Calculated properties

Compound; Symmetry; System; Theory; Remark; Result
YbBa2SbO6; Fm-3m, cubic; -; MACE-MPA-0+D3(BJ) (machine-learned potential); -; "polycrystalline longitudinal sound velocity 4.875 km s⁻¹; v_t (polycrystal) 2.748 km s⁻¹; Debye temperature from elastic constants 366.5 K"
B-tantala; -; +2.25% [001]/[010] shear strain; r2SCAN; -; "m_h* (harmonic average over directions) 3.969 mₑ; strain energy 2.685 meV atom⁻¹; shearing stress (τ) 3.164 GPa"
Sr2SCl2; Ibam, orthorhombic; -; MACE-MPA-0 (machine-learned potential); -; lowest optical phonon frequency at Γ (imaginary shown as negative) -44.63 cm⁻¹
GeSi7; R3, rhombohedral; -; rev-vdW-DF2; doubtful; density of states within about 0.2 eV of the Fermi energy 0.105 states/eV per atom